Compound	Symmetry	Functional	Result
tetragonal LaTaVGe2	No. 119	r²SCAN	sizes of spin moments (with spin-orbit coupling, V) 1.13 μB
1T-niobium ditelluride	-	r²SCAN+rVV10	sizes of spin moments (with spin-orbit coupling, Nb) 0.22 μB
monoclinic YMnInTe3	No. 11	r²SCAN+rVV10	sizes of spin moments (with spin-orbit coupling, Mn) 4.23 μB
tetragonal Ce2AsTe3	No. 115	r²SCAN+rVV10	sizes of spin moments (with spin-orbit coupling, Ce) 0.95 μB
monoclinic Sr2AuRhO6	No. 12	r²SCAN	sizes of spin moments (with spin-orbit coupling, Rh) 0.83 μB
tetragonal RaCrAsO	No. 129	r²SCAN+rVV10	sizes of spin moments (with spin-orbit coupling, Cr) 3.25 μB; sizes of spin moments (with spin-orbit coupling, As) 0.26 μB; sizes of spin moments (with spin-orbit coupling, O) 0.25 μB; net spin moment (with spin-orbit coupling) 3.54 μB per formula unit
monoclinic Ac5Ru2O12	No. 12	r²SCAN	sizes of spin moments (with spin-orbit coupling, Ru) 1.33 μB
monoclinic Ra3NpO6	No. 12	r²SCAN+U	sizes of spin moments (with spin-orbit coupling, Np) 0.99 μB
tetragonal Gd3Ta2N6	No. 139	r²SCAN	sizes of spin moments (with spin-orbit coupling, Gd) 6.84 μB
monoclinic TlInPuCl6	No. 7	r²SCAN+U	sizes of spin moments (with spin-orbit coupling, Pu) 3.69 μB; net spin moment (with spin-orbit coupling) 3.84 μB per formula unit
Hf3V4Fe2	P-1	r²SCAN	sizes of spin moments (with spin-orbit coupling, Hf) 0.11 μB; net spin moment (with spin-orbit coupling) 0.23 μB per formula unit
LiReBr6	C2/m	r²SCAN+rVV10	sizes of spin moments (with spin-orbit coupling, Re) 1.35 μB; net spin moment (with spin-orbit coupling) 1.95 μB per formula unit
monoclinic Gd3Si2S8At	No. 15	r²SCAN	sizes of spin moments (with spin-orbit coupling, Gd) 6.97 μB
tetragonal MoRh3Pt12	No. 123	r²SCAN	sizes of spin moments (with spin-orbit coupling, Mo) 0.33 μB; sizes of spin moments (with spin-orbit coupling, Rh) 0.06 μB; sizes of spin moments (with spin-orbit coupling, Pt) 0.02 μB; net spin moment (with spin-orbit coupling) 0.02 μB per formula unit
NaAgBiCl6	C2/c	r²SCAN+rVV10	sizes of spin moments (with spin-orbit coupling, Ag) 0.39 μB
monoclinic Bi3CuO6	No. 4	r²SCAN+U	sizes of spin moments (with spin-orbit coupling, Cu) 0.58 μB